Simulation summary

Compound  Case  Method  Remark  Maximum energy along the proposed reaction path, relative to the separately adsorbed reactants [eV]
ligand-elimination step CoCl* + H* → Co* + HCl* on Co(0001)  -  RPBE//rev-vdW-DF2  probably too high; no saddle, and the path may rise further; the top lies below the separated reactants or products  1.77
the reaction MoO2Br2* + H* → MoO2Br* + HBr* on Mo(110) precovered with 5.3 H per nm²  1.12 nm² cell  r2SCAN+rVV10//rev-vdW-DF2  the same calculation in rev-vdW-DF2 missed its lab check on clean surfaces' barriers; it may split as it lands; no saddle, and the path may rise further  2.65
the reaction RhH(PF3)2* + H* → Rh(PF3)2* + H2* on Rh(111)  -  rev-vdW-DF2  this method missed its lab check; a bond is so stretched that an adsorbate may be little more than its pieces; a ligand is bound by another atom than usual; the barrier may be far too high, as the path may not begin at the reactant's lowest pose; no saddle was found on the path  1.06
reaction MoBr* + H* → Mo* + HBr* on Mo/N-terminated β-Mo2N(001)  -  optB88-vdW//rev-vdW-DF2  the same calculation in rev-vdW-DF2 missed its lab check; the program warned about an electronic state; probably too high; no saddle, and the path may rise further  2.55
elementary step Ti(NH)I* + H* → Ti(NH)* + HI* on N/Ti-terminated TiN(100)  -  RPBE//rev-vdW-DF2  no saddle, and the path may rise further; the top lies below the separated reactants or products  2.44
Ti(CH3)Cl2* + AlH3Cl* ⟶ TiH(CH3)Cl2* + AlH2Cl* step at the Al-terminated γ-TiAl (110) slab  -  r2SCAN+rVV10//rev-vdW-DF2  the same calculation in rev-vdW-DF2 missed its lab check; the energy of spin polarization is rev-vdW-DF2's; a bond is so stretched that an adsorbate may be little more than its pieces; no saddle, as the path falls straight to the products; the slab's lower magnetic state isn't used; the top lies below the separated reactants or products  -0.04
ligand-elimination step IrH* + H* → Ir* + H2* on Ir(111)  -  RPBE//rev-vdW-DF2  probably too high; no saddle, and the path may rise further; the top lies below the separated reactants or products  0.87
RhCl3 + Al → RhCl2 + AlCl (all species adsorbed on Al/Rh-terminated RhAl(110))  -  optB88-vdW//rev-vdW-DF2  the same calculation in rev-vdW-DF2 missed its lab check; a lower minimum lies just before the saddle; no saddle was found on the path; the top lies below the separated reactants or products  -0.46